{"formula": "the reaction SiCl3F* → SiCl3* + F* on Si-terminated Mo3Si(110)", "xc": "RPBE//rev-vdW-DF2", "remark": "not checked against measurements", "ΔE_rxn (species adsorbed separately) [eV]": -0.63}
{"formula": "bond scission in adsorbed N2H4 to give 2 NH2* on Ru(0001)", "xc": "RPBE//rev-vdW-DF2", "remark": "not checked against measurements", "ΔE_rxn (species adsorbed separately) [eV]": -1.59}